{"compound": "KNa₂S₃SbSe", "space_group": "Cm", "method": "HSE", "computed direct gap E_g,dir [eV]": 3.022}
{"compound": "cubic perovskite BaMoO₃", "space_group": "Pm3̄m", "system": "ε = -3% along [111], all other strain components zero", "method": "SG4", "wavenumber of the lowest-lying optical phonon at the Brillouin zone centre (negative if imaginary) [cm-1]": 140.9}
{"compound": "BeCdHg₃S₅", "space_group": "R3m", "method": "SevenNet-l3i5+D3(BJ) (machine-learned potential)", "wavenumber of the lowest-lying optical phonon at the Brillouin zone centre (negative if imaginary) [cm-1]": 13.61}
{"compound": "TaNbW2", "space_group": "Imm2", "method": "TASK", "density of states within about 0.2 eV of the Fermi energy [states/eV per atom]": 0.632, "mean Fermi speed [10⁵ m/s]": 6.106}
{"compound": "Al₂Cu₂Pt", "space_group": "Cm", "method": "r²SCAN", "electron-phonon coupling strength λ": 0.326, "electron mean free path at 300 K [nm]": 11.91}
{"compound": "Ca4PBiO", "space_group": "I4mm", "method": "r²SCAN", "unit cell dimension a [angstrom]": 4.596, "lattice constant c [angstrom]": 16.24, "ρ [g/cm^3]": 4.030, "average nearest-neighbour interatomic distance [angstrom]": 2.602}
{"compound": "C₂GaGeW₄", "space_group": "P6̄m2", "system": "lattice fixed to that of V₄GaGeC₂", "method": "r²SCAN", "average nearest-neighbour interatomic distance [angstrom]": 2.195, "average distance from the W site to its 3 nearest neighbors [angstrom]": 2.068}
{"compound": "Ba2Al7Ge", "space_group": "P-4m2", "method": "GGA-PBEsol", "formation energy per atom [eV per atom]": -0.27}
{"compound": "D022 tantalum trialuminide", "space_group": "I4/mmm", "experiment": "band gap 0 eV (metallic, no gap)", "method": "OFR2", "computed VBM–CBM gap [eV]": 0.00}
{"compound": "rutile-type ruthenium dioxide", "system": "ε = +1.5% along [100], all other strain components zero", "method": "AM05", "density of states within about 0.2 eV of the Fermi energy [states/eV per atom]": 0.605, "strain-induced change in total energy [meV atom⁻¹]": 2.323, "axial stress under uniaxial loading (tensile positive) [GPa]": 4.693}
{"compound": "Cu2InGaW4O16", "space_group": "C2", "method": "HSE", "formation energy per atom [eV per atom]": -1.82}
{"compound": "MoNi₂", "space_group": "Cmcm", "method": "GGA-PBEsol", "formation energy per atom [eV per atom]": -0.10}